First-principles data

Compound  Space group  Case  Method  Result
Nb3Co8Pt  P3m1  at 6 gigapascals  DFT-r2SCAN  density of states N(E) averaged over approximately EF ± 0.4 eV 1.101 states/eV per atom; spin polarization ratio near the Fermi energy -28.23 %; largest on-site spin moment 1.703 Bohr magnetons
TaW3Se8  Pmm2  -  optB88-vdW  density of states N(E) averaged over approximately EF ± 0.4 eV 0.283 states/eV per atom
Cs2MoI3Br3  P-3m1  -  rev-vdW-DF2  density of states N(E) averaged over approximately EF ± 0.4 eV 0.450 states/eV per atom; spin polarization ratio near the Fermi energy 88.67 %; largest on-site spin moment 1.811 Bohr magnetons
TiNbW2Al12  Pmmm  -  HSE03  density of states N(E) averaged over approximately EF ± 0.4 eV 0.272 states/eV per atom